Calculated properties

r2SCAN+U predicts that Cr3F8 (space group Pm) has a density of 3.37 g/cm³ and an energy above competing phases of 49 meV/atom.
GGA-PBE predicts that Rb2CuF4 (space group Cmce) has a density of 4.01 g/cm³, an energy above competing phases of -23 meV/atom and a cohesive energy of 3.65 eV/atom.
r²SCAN predicts that URePN (space group P4/nmm) has a density of 12.60 g/cm³, an energy above competing phases of 73 meV/atom, a cohesive energy of 6.34 eV/atom and a states at Fermi level of 0.70 per eV per atom.
GGA-PBE gives ErBi2O4Cl (space group P4/mmm) a density of 8.33 g/cm³ and an energy above competing phases of -55 meV/atom.
r2SCAN+D4 gives LuO(OH) (space group P6_3mc) a density of 8.58 g/cm³ and an energy above competing phases of 192 meV/atom.
r²SCAN gives AgMn2FeS4 (space group I-42m) a density of 3.97 g/cm³, an energy above competing phases of -4 meV/atom and a cohesive energy of 4.01 eV/atom.
GGA-PBEsol predicts that Cs3OCl (space group I4/mcm) has a density of 4.32 g/cm³.
When BaCrO4 (Pnma) is measured, the density is 4.5 g/cm³ (orthorhombic, 298 K). r2SCAN+U predicts that BaCrO4 (space group Pnma) has a density of 4.55 g/cm³ and an energy above competing phases of -171 meV/atom.
r2SCAN+U predicts that NiPd2F6 (space group P4_2/mnm) has a density of 5.45 g/cm³ and an energy above competing phases of 16 meV/atom.
In the lab, Ba3MgNb2O9 (P-3m1) shows a density of 6.211 g/cm³ (hexagonal perovskite, ceramic, X-ray density). r²SCAN predicts that 1:2 ordered perovskite Ba3MgNb2O9 has a density of 6.18 g/cm³, an energy above competing phases of -58 meV/atom and a cohesive energy of 6.30 eV/atom.
In the lab, Cs2Te (Pnma) shows a density of 4.3 g/cm³ (pycnometric). r2SCAN+rVV10 gives Cs2Te (space group P4_2/mnm) a density of 3.09 g/cm³, an energy above competing phases of 169 meV/atom and a cohesive energy of 2.44 eV/atom.
As measured, HoN (Fm-3m) has a density of 10.19 g/cm³ (X-ray density). r²SCAN predicts that HoN (space group Fm-3m) has a density of 10.38 g/cm³.